DFT results

crystal; case; theory; remark; energy gained by binding F, relative to interstitial F 8.8 Å into Si₀.₅Ge₀.₅, for EF at the Si₀.₅Ge₀.₅ valence-band edge [eV]; binding energy of F (positive for bound) referenced to the F interstitial 8.8 Å deep in Si₀.₅Ge₀.₅, EF at midgap of Si₀.₅Ge₀.₅ [eV]
an O vacancy with added F near the interface of SiO2 on relaxed Si0.5Ge0.5(001); 0.0 Å into the amorphous SiO2 from interface 1; HSE; "one site in one model; not checked against measurements"; 1.06; 1.06